Calculated properties

compound  system  method  remark  a-axis high-frequency permittivity ε∞  high-frequency dielectric constant along b  c-axis electronic dielectric constant
perovskite BaTiO3 with 2 In for Ti and 1 O vacancy in 8 formula units  lowest arrangement found, stress-free, space group P1, pseudocubic axes a ≤ b ≤ c  LDA  the same calculation in PBEsol on the r2SCAN+rVV10 structure missed its lab check  5.45  5.45  5.24
BaTiO₃ in the perovskite structure with 2 Bi and 2 Sc substituting for Ba and Ti, respectively, per 8 f.u.  Cm structure, one quasi-random supercell, no external stress, pseudo-cubic axes a, b, c from shortest to longest  PBEsol on r2SCAN+rVV10 geometries  this method missed its lab check  5.82  5.82  5.35
Ca₅Hf₄O₁₃ in the Ruddlesden-Popper structure  orthorhombic Cmc2_1, stress-free, axes of the undistorted Ruddlesden-Popper cell, a ≤ b  PBEsol  the same calculation in PBEsol on the r2SCAN+rVV10 structure missed its lab check  4.33  4.33  4.25
(Al_Mg)_2(Li_Mg)_2 in rock-salt MgO, 16-f.u. cell  most favorable arrangement found, cell and ions relaxed, space group P4/mmm, referred to pseudo-cubic axes a ≤ b ≤ c  PBEsol  the same calculation in PBEsol on the r2SCAN+rVV10 structure missed its lab check  3.17  3.16  3.16
Sr-substituted rutile TiO₂ (12-f.u. supercell, 1 Sr_Ti, 1 oxygen vacancy)  lowest-energy configuration found, relaxed to zero stress, space group P1, parent rutile axes with a ≤ b  LDA  the same calculation in PBEsol on the r2SCAN+rVV10 structure missed its lab check; the rutile cell is probably only metastable; the rutile cell is partly reconstructed; the rutile cell can't hold a distortion that may lower it  6.31  6.47  6.85
rutile TiO₂ with 1 substitutional Zn_Ti and 1 interstitial Zn in 16 formula units  minimum-energy configuration among those examined, no residual stress, sp. gr. Cm, rutile parent-cell axes (a ≤ b)  PBEsol  the same calculation in PBEsol on the r2SCAN+rVV10 structure missed its lab check; the rutile cell can't hold a distortion that may lower it  6.72  6.74  8.01